Calculated properties

| Formula | Space group | Case | Method | Remark | Isotropic ²⁵Mg hyperfine coupling a [MHz] | Axial ²⁵Mg hyperfine coupling b (A∥ = a + 2b) [MHz] |
|---|---|---|---|---|---|---|
| MgO | Fm-3m | Ga on Mg's site next to a vacancy of Mg, charge 0, spin 1/2, about Cs symmetry, nucleus: Mg with 6 O at 2.01 to 2.23 Å, 2.23 Å from the atom with the most spin | PBEsol on HSE06 geometries | HSE06, which gave the structure, may spread the hole too far; the isotropic part lacks core polarization | 2.70 | -0.49 |